formula & symmetry & system & method & remark & result \\
\hline
La2ScAlS6 & P21/c & - & HSE06 hybrid DFT & - & electronic dielectric constant 6.63; real part of the refractive index 2.57; birefringence magnitude 0.037; normal-incidence reflectance below the band gap 0.194; electronic polarizability 33.9 Å³ per formula unit \\
SrZn$_2$F$_6$ & P$\bar{3}$1m, trigonal & - & r2SCAN meta-GGA & - & rms vibrational amplitude of strontium along a single axis at T = 298 K 0.103 Å; rms vibrational amplitude of zinc along a single axis at T = 298 K 0.101 Å; rms vibrational amplitude of fluorine along a single axis at T = 298 K 0.131 Å \\
double perovskite Ba$_2$TmRuO$_6$ & - & for T = 600 K & r2SCAN meta-GGA & - & lattice contribution to the thermal conductivity 3.6 W m-1 K-1; isotopically pure lattice thermal conductivity 3.7 W m-1 K-1; lattice thermal conductivity at a grain size of 100 nm 2.9 W m-1 K-1; phonon thermal diffusivity 1.3 mm²/s; volumetric heat capacity at constant volume 2.75 MJ/(m³ K); C$_v$-weighted anharmonic phonon linewidth as % of frequency 3.8 \\
Mg$_2$CdSe$_3$ & Cc, monoclinic & - & r2SCAN meta-GGA & signs depend on the cell's orientation & d33 coefficient for second-harmonic generation -10.8 pm/V; d12 coefficient for second-harmonic generation -7.43 pm/V; d11 coefficient for second-harmonic generation 7.30 pm/V; d32 coefficient for second-harmonic generation 5.29 pm/V; d31 coefficient for second-harmonic generation 5.10 pm/V; d13 coefficient for second-harmonic generation 0.13 pm/V \\
Zn3B7O13F & R3c & at 600 K & r2SCAN meta-GGA & - & 100 × F$_{cubic}$/F$_{harmonic}$ at classical thermal displacements 16; four-phonon share of heat-carrying phonon scattering in per cent 10; percent of lattice heat conduction due to interband phonon tunneling 33 \\
Cu2RhF6 & Pnnm & at 300 K & r2SCAN meta-GGA & - & 100 × F$_{cubic}$/F$_{harmonic}$ at classical thermal displacements 22; four-phonon share of heat-carrying phonon scattering in per cent 13; percent of lattice heat conduction due to interband phonon tunneling 17 \\
BaGe2As2 & P42mc & electrons & r2SCAN + spin-orbit coupling & The undoped crystal's own electrons and holes change the coefficient by 10 μV/K or more up to 10¹⁸ per cm³ at 600 K and up to 10¹⁹ at 900 K, and the second set's often at heavier doping and lower temperature too. Those values hang on the gap, and on giving electrons and holes the same relaxation time. r2SCAN usually makes a gap too narrow. HSE06 gives these bands a gap of 0.69 eV & highest power factor normalised by the relaxation time at 300 K with a Seebeck coefficient of magnitude no less than 100 microvolts per K 10 ×10¹⁰ W/(m K² s) \\
ErRhSi & Pnma, orthorhombic & - & r2SCAN meta-GGA & - & dω/dP of the highest-frequency phonon 3.5 cm-1/GPa; mode Grüneisen parameter γ(ω$_{max}$) 1.43; minimum mode Grüneisen parameter for frequencies at or above 50 cm-1 0.8; bulk modulus 140 GPa \\
AgCdAlTe$_3$ & Cm, monoclinic & - & r2SCAN+rVV10 & - & dω/dP of the highest-frequency phonon 7.9 cm-1/GPa; mode Grüneisen parameter γ(ω$_{max}$) 1.11; minimum mode Grüneisen parameter for frequencies at or above 50 cm-1 -1.5; bulk modulus 47 GPa \\
1:2 ordered perovskite Ba$_3$CaNb$_2$O$_9$ & - & n-type conduction & HSE06 + spin-orbit coupling & - & Seebeck coefficient S at T = 600 K and doping concentration 1e+18 cm⁻³ -703 uV/K; Seebeck coefficient S at T = 600 K and doping concentration 1e+19 cm⁻³ -506 uV/K; Seebeck coefficient S at T = 600 K and doping concentration 1e+20 cm⁻³ -317 uV/K; Seebeck coefficient S at T = 600 K and doping concentration 1e+21 cm⁻³ -148 uV/K \\
In$_4$S$_3$ & Pnnm, orthorhombic & - & r2SCAN+rVV10 & - & rms vibrational amplitude of indium along a single axis at T = 0 K 0.047 Å; rms vibrational amplitude of sulfur along a single axis at T = 0 K 0.056 Å \\
NaTbS$_2$ & R$\bar{3}$m, rhombohedral & valence-band holes & r2SCAN + spin-orbit coupling & - & Seebeck coefficient S at T = 900 K and doping concentration 1e+18 cm⁻³ 771 uV/K; Seebeck coefficient S at T = 900 K and doping concentration 1e+19 cm⁻³ 573 uV/K; Seebeck coefficient S at T = 900 K and doping concentration 1e+20 cm⁻³ 377 uV/K; Seebeck coefficient S at T = 900 K and doping concentration 1e+21 cm⁻³ 193 uV/K \\
CrP$_2$Se$_6$ & R3, rhombohedral & - & r2SCAN+rVV10 & without LO-TO splitting & maximum zone-center phonon frequency (no LO-TO splitting) 493 cm-1 \\
Cs$_2$Gd$_6$N$_2$Te$_7$ & C2/m, monoclinic & - & r2SCAN+rVV10 and PBEsol & - & static dielectric constant κ 16.7 \\
SnP$_2$Se$_3$S$_3$ & R3, rhombohedral & - & r2SCAN + spin-orbit coupling & The undoped crystal's own electrons and holes change the coefficient by 10 μV/K or more up to 10¹⁸ per cm³ at 900 K, and the second set's often at heavier doping and lower temperature too. Those values hang on the gap, and on giving electrons and holes the same relaxation time. r2SCAN usually makes a gap too narrow. HSE06 gives these bands a gap of 1.51 eV & undoped electrical conductivity over relaxation time along the a axis at 600 K 0.00051 ×10¹⁸ per Ω m s; undoped electrical conductivity over relaxation time along the a axis at 900 K 0.025 ×10¹⁸ per Ω m s; c-axis electrical conductivity per relaxation time σ/τ of the undoped material at 600 K 9.2e-05 ×10¹⁸ per Ω m s; c-axis electrical conductivity per relaxation time σ/τ of the undoped material at 900 K 0.0039 ×10¹⁸ per Ω m s \\
Cu2P7 & C2/m & - & r2SCAN meta-GGA & - & energy above hull (E$_{hull}$) 0.0 meV per atom; energy of cohesion 3.65 eV/atom; volumetric mass density 3.57 g cm⁻³ \\